Simulation summary

When Cd₄Zn₃Be₁₃Te₂₀ (P4̄m2, tetragonal) is calculated with r²SCAN+rVV10, the shear modulus is 30 GPa and the Young's modulus is 75 GPa.

When the (1 1̄ 2) face of CsBr₂Cl₅ (P1̄, triclinic) is calculated with r²SCAN+rVV10, the surface energy is 0.19 J/m2.

When bismuth tungsten oxide (Pca2₁, orthorhombic) is calculated with DFT-HSE06, the calculated band gap is 3.31 eV.

We ran DFT-r2SCAN on CoHfTe (F4̄3m, cubic) and found that its shear modulus is 35 GPa and its Young's modulus is 97 GPa.

When Ta₆O (C2/m, monoclinic) is calculated with DFT-r2SCAN, the calculated band gap is 0.00 eV.

When CrGe₂ (I4/mmm, tetragonal) (NSP calculation) is calculated with DFT-r2SCAN, the density is 8.02 g/cm³, the cohesive energy is 3.54 eV/atom and the states at Fermi level is 0.075 per eV per atom.

We ran DFT-r2SCAN on Cu6Zn6Al (Fmm2) and found that its volume is 12.8 Å³/atom.

We ran r²SCAN+U on columbite-type NiV2O6 (Pbcn) and found that its free path beyond which half of the heat is carried at 300 K by the Boltzmann equation in r2SCAN+U is 27.7 nm and its share of the heat-carrying phonons' scattering that is by four-phonon collisions at 300 K by the Boltzmann equation in r2SCAN+U is 4.5 %.

When ZnAl₃GeN₅ (P2₁, monoclinic) is calculated with r²SCAN, of the electrons alone, at long wavelengths, the birefringence is 0.033 and the refractive index is 2.159.

When Sc3BiAs2 (P-3m1) (spin-orbit: if heavy) is calculated with the bands' velocities (r²SCAN, with PBEsol's spin-orbit correction), the plasma energy in r2SCAN is 2.57 eV.

We ran r²SCAN+rVV10 on Bi₂SeS₂ (Pnma, orthorhombic) and found that its formation energy is -0.44 eV/atom.

When Li₆WNiAs₄ (I222, orthorhombic) is calculated with DFT-HSE06, the calculated least direct gap is 1.14 eV.

When 3R-CuRhO₂ (temperature: 300, mass of: O, mass: 28.0) is calculated with Boltzmann equation in the hybrid HSE06, with O's mass set to 28, the mean lattice thermal conductivity at 300 K by the Boltzmann equation in HSE06, with one element's mass changed is 84.54 W/(m K), the lattice thermal conductivity in its best direction at 300 K by the Boltzmann equation in HSE06, with one element's mass changed is 89.08 W/(m K), the lattice thermal conductivity in its worst direction at 300 K by the Boltzmann equation in HSE06, with one element's mass changed is 75.45 W/(m K), the ratio of the best direction's lattice thermal conductivity to the worst's at 300 K by the Boltzmann equation in HSE06, with one element's mass changed is 1.18, the mean lattice thermal conductivity with one isotope of each element at 300 K by the Boltzmann equation in HSE06, with one element's mass changed is 86.40 W/(m K) and the mean width of the phonons, as a share of their frequency, at 300 K by the Boltzmann equation in HSE06, with one element's mass changed is 0.42 %.

When Ra₂Pd₂Au (Cmce, orthorhombic) is calculated with DFT-PBEsol, the density is 10.73 g/cm³, the energy above competing phases is 20 meV/atom and the states at Fermi level is 0.59 per eV per atom.

When the (3 1 2) face of HfWRe₂N₆ (Cmcm, orthorhombic) is calculated with DFT-r2SCAN, the surface energy is 2.62 J/m2.

When the (0 0 1) face of silicon(IV) fluoride (I4/mmm, tetragonal) is calculated with r²SCAN+rVV10, the ionization potential is 10.93 eV.

When the (1 1 0) face of K₃TeSeSCl (Pm, monoclinic) is calculated with r²SCAN+rVV10, the surface energy is 0.29 J/m2.

We ran DFT-HSE06 on indium pyrosilicate (C2/m, monoclinic) and found that its calculated least direct gap is 4.82 eV, its density is 5.01 g/cm³ and its energy above competing phases is -12 meV/atom. Measurements on In2Si2O7 (C2/m) find a density of 5112 kg/m³, or 5.112 g/cm³.

When Sr4CrV3O12 (Cmmm) is calculated with r²SCAN+U, the volume is 11.4 Å³/atom.

We ran r²SCAN+U on NiB₄O₇ (Ama2, orthorhombic) and found that its free path beyond which half of the heat is carried at 300 K by the Boltzmann equation in r2SCAN+U is 112.9 nm and its share of the heat-carrying phonons' scattering that is by four-phonon collisions at 300 K by the Boltzmann equation in r2SCAN+U is 4.0 %.

We ran r²SCAN+U+rVV10 on VWCl₆ (P3̄1m, trigonal) and found that its calculated least direct gap is 1.04 eV.

We ran DFT-r2SCAN on Mg₅Ga₆O₁₄ (P1̄, triclinic) (temperature: 300) and found that its lattice thermal conductivity along c at 300 K by the Boltzmann equation in r2SCAN is 12.13 W/(m K).

When the (001) surface of YbBe8As2P4 (Immm) is calculated with DFT-r2SCAN, the surface energy is 0.71 J/m2.

We ran Meep, on r²SCAN+rVV10 with the gap of HSE06 on BiCuOS (P4/nmm) (gap: HSE06, wavelength: 234, period: 100, width: 30, height: 150) and found that its wire-grid extinction ratio at 234 nm is 41.4 dB and its wire-grid transmittance at 234 nm is 38 %.

When MgTe₉ (C2, monoclinic) is calculated with DFT-HSE06, the calculated band gap is 1.03 eV.

We ran perturbation theory (r²SCAN) on RbGaP₂ (P2₁, monoclinic) (temperature: 900, bands: hse06, carriers: holes, doping: 19) and found that its electronic permittivity, as AMSET was given it is 6.3.

When Li₂NiSi (F4̄3m, cubic) is calculated with isotropic Eliashberg theory in r²SCAN, the superconducting temperature by isotropic Eliashberg theory in r2SCAN is 0.2 K.

We ran DFT-r2SCAN on the (1 0 0) face of Ba₂HgTe₃ (Pnma, orthorhombic) and found that its surface energy is 0.39 J/m2.

We ran DFT-HSE06 on CaGa₂Ge₂As₂ (R3̄m, rhombohedral) and found that its calculated band gap is 0.56 eV.

When TiSnGe2Se6 (R3) is calculated with DFT-HSE06, the calculated band gap is 1.05 eV.

We ran DFT-r2SCAN on the (0 0 1) face of Ga₁₁O₁₅N (P1, triclinic) and found that its surface energy is 1.26 J/m2.

When ε-tetramanganese nitride is calculated with DFT-r2SCAN, the bulk modulus is 136 GPa.